Calculated properties

Calculations on a Cd_Mg center in MgLa2Ir3Ge4 (magnesium lanthanum iridium germanide) [No. 115] (1-in-4 replacement) with rev-vdW-DF2 (remark: doubtful: it includes the strain energy of another functional's geometry) yield a substitution energy E_sub of 0.45 eV.
With rMS-RPBEl, we obtain for a N_O center (next to 2 Al and 2 Ga) in CuGa3Al2O8 (copper gallium aluminum oxide) [No. 44] (1-in-16 replacement) (remark: doubtful: it includes the strain energy of another functional's geometry) a substitution energy E_sub of 2.49 eV.
Calculations on a S_Se center (4-fold site) in disodium tetraselenide [No. 122] (1-in-32 replacement) with DFT (r2SCAN) yield a substitution energy E_sub of -0.03 eV.
Calculations on a Zn_Al center (site 2 of 2) in D022 vanadium trialuminide (1-in-27 replacement) with mBEEF (remark: doubtful: it includes the strain energy of another functional's geometry) yield a substitution energy E_sub of 0.35 eV.
With hybrid DFT (HSE06), we obtain for a Li_Si center in Cr3Si-type trimolybdenum silicide (1-in-8 replacement) (remark: doubtful) a substitution energy E_sub of 2.20 eV.
With hybrid DFT (HSE06), we obtain for a Ru_Ir center in ordered CaIrGa0.5Al0.5 [No. 15] (1-in-8 replacement) a substitution energy E_sub of 1.21 eV.
Calculations on a Mg_In center (site 2 of 2) in In3Ga2AlAs6 (indium gallium aluminum arsenide) [No. 3] (1-in-6 replacement) with DFT (PBEsol) yield a substitution energy E_sub of 0.11 eV.
With WC, we obtain for a Zn_Ga center (4-fold site) in Ga4AlN3P2 [No. 5] (1-in-12 replacement) (remark: doubtful: it includes the strain energy of another functional's geometry) a substitution energy E_sub of 1.33 eV.
With vdW-DF-cx, we obtain for a K_La center (7-fold site) in La-Ni-Pb compound La4Ni3Pb4 [No. 146] (1-in-12 replacement) (remark: doubtful: it includes the strain energy of another functional's geometry) a substitution energy E_sub of 1.25 eV.
Calculations on a Se_As center (site 2 of 2) in ordered NbAs0.25P0.75 [No. 6] (1-in-4 replacement) with DFT (r2SCAN) yield a substitution energy E_sub of -0.26 eV.
With DFT (PBEsol), we obtain for a Te_Cl center (site 1 of 2) in FrAuCl3 (francium gold chloride) [No. 139] (1-in-24 replacement) (remark: doubtful) a substitution energy E_sub of 2.50 eV.
Calculations on a Sr_La center in La-Pd-Ga compound LaPdGa5 [No. 123] (1-in-4 replacement) with MACE-MPA-0 (machine-learned potential) yield a substitution energy E_sub of 1.19 eV.
With DFT (LDA), we obtain for an Y_Sr center in Sr-Mg-Ag compound SrMg6Ag2 [No. 123] (1-in-4 replacement) (remark: doubtful: it includes the strain energy of another functional's geometry) a substitution energy E_sub of 0.37 eV.
With hybrid DFT (HSE06), we obtain for a Cd_Pt center in Nb-Pt compound NbPt2 [No. 71] (1-in-18 replacement) (remark: doubtful) a substitution energy E_sub of 1.41 eV.
With hybrid DFT (HSE06), we obtain for a Ga_Si center (3-fold site) in Ca2RuSi2 (calcium ruthenium silicide) [No. 12] (1-in-12 replacement) a substitution energy E_sub of 0.57 eV.
Calculations on a Cl_F center (site 5 of 6) in AuAs2F12 [No. 2] (1-in-24 replacement) with HSE06+D3(BJ) (remark: doubtful: it includes the strain energy of another functional's geometry) yield a substitution energy E_sub of 0.46 eV.
With hybrid DFT (HSE06), we obtain for N substituting for S (site 3 of 4) in LiMoS2 [P-1] (1 in 24) a substitution energy E_sub of 2.16 eV.
Calculations on a Ge_Sb center in skutterudite SrRu4Sb12 (1-in-24 replacement) with r2SCAN+D3(BJ)-ATM yield a substitution energy E_sub of 0.82 eV.
With PET-OMat-S (machine-learned potential), we obtain for a Ga_Pt center (4-fold site) in La2IrPt3Si4 (lanthanum iridium platinum silicide) [No. 115] (1-in-12 replacement) a substitution energy E_sub of 1.24 eV.
Calculations on Mn substituting for Ni (site 2 of 3) in Hf2PdNi3Al2 [P-4m2] (1 in 12) with DFT (PBEsol) yield a substitution energy E_sub of 0.73 eV.
With DFT (LDA), we obtain for a Sc_Au center in α-TiAu (1-in-16 replacement) (remark: doubtful: it includes the strain energy of another functional's geometry) a substitution energy E_sub of 1.01 eV.
Calculations on a Cu_Ru center (next to 3 Pt and 9 Ru) in Ru-Pt compound Ru5Pt [No. 189] (1-in-30 replacement) with SevenNet-l3i5 (machine-learned potential) yield a substitution energy E_sub of 0.66 eV.
With DFT (PBEsol), we obtain for a Bi_Ta center in TaVN (tantalum vanadium nitride) [No. 156] (1-in-9 replacement) a substitution energy E_sub of 4.32 eV.
Calculations on Pb substituting for In in Cu5In [P-62m] (1 in 6) with r2SCAN+SOC (remark: doubtful: it includes the strain energy of another functional's geometry) yield a substitution energy E_sub of 1.11 eV.
Calculations on Se substituting for O (site 2 of 2) in Pb3O4 [P42/mbc] (1 in 16) with DFT (r2SCAN) yield a substitution energy E_sub of 2.15 eV.
Calculations on a Si_B center (site 2 of 2) in beta-mercury tetraborate (1-in-16 replacement) with optB86b-vdW (remark: doubtful: it includes the strain energy of another functional's geometry) yield a substitution energy E_sub of 0.17 eV.
Calculations on a C_O center (2-fold site) in copper(II) metasilicate [No. 51] (1-in-24 replacement) with MACE-MPA-0+D3(BJ) (machine-learned potential) (remark: not the ground state) yield a substitution energy E_sub of 6.11 eV.
With DFT (LDA), we obtain for Zn substituting for Si in HfWSi [Pnma] (1 in 8) (remark: doubtful: it includes the strain energy of another functional's geometry) a substitution energy E_sub of 1.60 eV.
Calculations on a Ta_Hf center in Hf-Pd-Al compound HfPd6Al [No. 123] (1-in-4 replacement) with DFT (r2SCAN) yield a substitution energy E_sub of 1.29 eV.
Calculations on an In_Tl center in Tl2Pt2O7 (thallium platinum oxide) [No. 227] (1-in-8 replacement) with TM (remark: doubtful: it includes the strain energy of another functional's geometry) yield a substitution energy E_sub of -2.13 eV.
Calculations on a Sb_Si center in CsCl-type ruthenium monosilicide (1-in-16 replacement) with DFT (r2SCAN) (remark: doubtful) yield a substitution energy E_sub of 2.91 eV.
With DFT (PBEsol), we obtain for a Sn_Ge center in orthorhombic magnesium germanium nitride (1-in-8 replacement) a substitution energy E_sub of 1.17 eV.